With r²SCAN, we obtain for Nb3SiC in Cmcm an ε′(633 nm) of 2.0 and an optical dielectric constant (imaginary part, 633 nm) of 24. With r²SCAN+rVV10, we obtain for Zn(NH3)2Cl in C2/c a T_vis of a 10 nm film of 97 %, a width of the hyperbolic frequency range of 1.36 eV and an average interband ε₂ between 800 and 2500 nm of 0.00. With r²SCAN+rVV10, we obtain for C8H8ClIO in P21/c a hull distance of 186 meV/atom, a cohesive energy per atom of 4.68 eV per atom, a ρ_calc of 2.19 g cm⁻³ and a ΔEf with SOC of -0.153 eV per atom. With HSE06, we obtain for CaMnP2 in P4/nmm a theoretical band gap Eg of 0.00 eV.